Calculated properties

| Compound | Space group | System | Theory | Remark | Result |
|---|---|---|---|---|---|
| diamond cubic Si | Fd-3m | Ga on Si's site next to interstitial Cr, charge 0, spin 5/2, about C3v symmetry, nucleus: Si with 3 Si at 2.34 to 2.39 Å, 1 Ga at 2.47 Å and 1 Cr at 2.74 Å, 2.74 Å from the atom with the most spin, mean of 3 alike | DD-PBE0 on HSE06 geometries | - | Voronoi spin population of the atom 0.067 electrons |
| zinc-blende GaP | F-43m | vacancy of P, net spin 1 μB at charge +2 and 0 μB at charge +1 | HSE06 | one charge is never the lowest (negative U) | mass-weighted atomic displacement between the relaxed +2 and +1 charge states 7.43 amu^½ Å; largest single-atom relaxation between charge states +2 and +1 0.59 Å |
| Si30C10O55H30 model of organosilicate glass (SiCOH) with a methyl-to-silicon ratio of 1:3 | - | reaction Si-CH3 + CH3OH → Si-OCH3 + CH4 of one molecule with one Si-CH3 bond, at the bond giving the lowest saddle point located | r2SCAN on r2SCAN+rVV10 geometries | barely checked against measurements; the glass is a bond-switching model; probably about 0.2 eV too low, to judge by coupled cluster on molecules | barrier height from the molecule's lowest-energy configuration adjacent to the bond 1.79 eV |
| the gas-phase reaction MoOCl4 + Si(CH3)(OSiH3)3 → Mo(OSi(OSiH3)3)(CH3)Cl4 | - | second reactant: a molecular model of a methyl; surface modeled: a low-k organosilicate | ωB97M-V//ωB97X-D3(BJ) | not checked against measurements; the new group bends back onto the metal, which a surface may not allow | heat of reaction ΔH at 298 K 10.3 kJ mol⁻¹; Gibbs free energy of the products relative to the reactants at 100 °C and 1 bar 84.3 kJ mol⁻¹; Gibbs free energy of the products relative to the reactants at 200 °C and 1 bar 104.9 kJ mol⁻¹; Gibbs free energy of the products relative to the reactants at 300 °C and 1 bar 125.3 kJ mol⁻¹; Gibbs free energy of the products relative to the reactants at 400 °C and 1 bar 145.7 kJ mol⁻¹ |
| non-crystalline In–Ga–Zn oxide with [In]:[Ga]:[Zn] = 5:1:3 | - | O atom (bonded to 2 In, 1 Ga and 1 Zn; to 1 In, 1 Ga and 1 Zn without the defect; 2.15 Å from the defect) at interstitial H (charge -1; as a hydroxyl; nearest metals Zn at 2.6 Å, Zn at 2.6 Å, In at 2.6 Å, In at 2.6 Å and Ga at 2.7 Å) | LAK on r2SCAN geometries | such values missed their lab check; a learned potential made the glass; metals trap two of the electrons, and in HSE06 such forms are almost never as stable as charge +1; includes a lasting rearrangement of the glass; the sign means little, as η is near 1 | ¹⁷O quadrupolar coupling constant C_Q -2.80 MHz |
| non-crystalline In-Zn oxide of metal composition In:Zn = 1:2 | - | O atom (bonded to 2 In and 1 Zn; 3.11 Å from the defect) at an O vacancy holding one H (charge -1; as H on metal; the missing O was bonded to 4 Zn; nearest metals Zn at 1.7 Å, Zn at 1.7 Å, Zn at 1.9 Å, Zn at 2.3 Å and Zn at 3.2 Å) | r2SCAN | such values missed their lab check; a learned potential made the glass; it may ionize in a larger cell; metals trap two of the electrons, and in HSE06 such forms are almost never as stable as charge +1 | ¹⁷O quadrupolar coupling constant C_Q 5.21 MHz; EFG asymmetry parameter η 0.25 |
| single Hf adatom on clean α-Al2O3(0001) | - | - | HSE06//r2SCAN+rVV10 | the same calculation in r2SCAN+rVV10 missed its lab check on barriers; the adatom is metastable, as it's lower once it enters or rearranges the surface; it may sink or react before it hops; the program warned about an electronic state; assumes that the spin changes freely along the path | activation energy for adatom hopping along the easiest direction 1.546 eV |
| (0001)-oriented β-Si3N4 with surface concentrations of 6.0 × 10¹⁴ OH/cm² and 6.0 × 10¹⁴ NH/cm² | - | surface O atom (bonded to Si, and to Zr of the adsorbate; accepting 2 H bonds from N; 0.2 Å above the adsorbate-free surface's top heavy atom) beside reacted ZrCp(NMe2)3 (turned into C11H24N3Zr (with H from the slab, on O)), θ = 0.67 nm⁻² | PBEsol ΔSCF on r2SCAN+rVV10 geometries | its lab check passed, but had no case like this; the surface is metastable, as it has a lower form; other products may be lower | O 1s core ionization energy (relative to the vacuum level of the surface with no adsorbate, calibrated using one experimental peak) 535.77 eV |